Calculated properties

With r2SCAN, we obtain for ZrTaB$_5$ (C2/m, #12) a magnetization M of 0.00 Bohr magnetons per atom.
Calculations on Cs4SnF6 (Imm2) with rVV10 yield an E$_f$ of -2.71 eV atom⁻¹.
Calculations on CsInGa2 (Imm2) with r2SCAN yield a cell volume per atom of 29.3 A^3/atom.
With PBE, we obtain for Li$_2$TaC$_2$ (P$\bar{3}$m1, #164) a magnetization M of 0.00 Bohr magnetons per atom.
With r2SCAN, we obtain for BaTi$_2$Rh$_4$Ge$_2$ (P4/mmm, #123) a theoretical density of 8.08 g cm⁻³, a formation energy ΔE$_{cp}$ relative to the most competing phases of 1 meV/atom, an atomization energy per atom of 5.37 eV atom⁻¹ and a N(E$_F$) of 0.27 per eV per atom.
Calculations on Fe$_3$IrO$_6$ (Pc, #7) with r2SCAN yield a theoretical density of 7.38 g cm⁻³, a formation energy ΔE$_{cp}$ relative to the most competing phases of 77 meV/atom and an atomization energy per atom of 5.22 eV atom⁻¹.
Calculations on NaNi$_3$O$_6$ (C2/m, #12) with r2SCAN yield a theoretical E$_g$^dir of 0.70 eV.
Calculations on CsPb2F5 (P-3m1) with r2SCAN+rVV10 yield a cell volume per atom of 20.1 A^3/atom.
With PBE, we obtain for MnO (R$\bar{3}$m, #166) a theoretical density of 5.41 g cm⁻³, a formation energy ΔE$_{cp}$ relative to the most competing phases of 155 meV/atom and an atomization energy per atom of 4.77 eV atom⁻¹. In the lab, MnO (cubic, Fm-3m) shows a cohesive energy of 4.76 eV per atom (atomization enthalpy at 298 K, thermochemical cycle). In the lab, MnO (rocksalt, Fm-3m) shows a density of 5.45 g/cm³.
With r2SCAN, of the electrons alone, at long wavelengths, we obtain for AgInSn$_2$S$_6$ (C2/m, #12) an optical refractive index of 2.695 and a birefringence of 0.368.
Calculations on Bi4Si3O12 (I-43d) with r2SCAN yield a magnetization M of 0.00 Bohr magnetons per atom.
With r2SCAN, we obtain for Zr$_2$Ni$_9$Ir (P$\bar{4}$m2, #115) an E$_f$ of -0.34 eV atom⁻¹.